[r2SCAN] Mg4AlSn in P4/mmm: ρλ product along [001] = 22.17 10⁻¹⁶ Ω m²